We ran the study of doping limits (r2SCAN+rVV10, against HSE06's band edges) on Ba11Te9Cl4 (R-3m) and found that its n-type doping limit below the conduction band minimum is -1.15 eV.
When rhombohedral barium cerate (R-3c) is calculated with the study of doping limits (r2SCAN, against HSE06's band edges), the n-type doping limit below the conduction band minimum is -0.41 eV.
When TaLiSe3 (C2) is calculated with the study of doping limits (r2SCAN, against HSE06's band edges), the n-type doping limit below the conduction band minimum is -0.03 eV and the p-type doping limit above the VBM is 0.66 eV.
We ran the study of doping limits (r2SCAN, against HSE06's band edges) on Ga2Ca3N4 (C2/c) and found that its n-type doping limit below the conduction band minimum is 0.73 eV and its p-type doping limit above the VBM is 0.31 eV.